Simulation summary

When cubic intermetallic CaLiScIn in F4̄3m is calculated with HSE12s+SOC (remark: without LO-TO splitting), the top optical phonon is 279 cm-1. When rhombohedral lutetium indium sulfide Lu₂InS in R3̄m is calculated with SOGGA, the calculated band gap is 0.00 eV. We ran PET-OMat-S (machine-learned potential) on rhombohedral Hg₄SiGe₃ in R3m (on the lattice of Sn4SiGe3) (remark: without LO-TO splitting) and found that its top optical phonon is 281 cm-1. We ran LDA on cubic intermetallic Be₄IrGa in F4̄3m and found that its energy of formation is -0.42 eV/atom.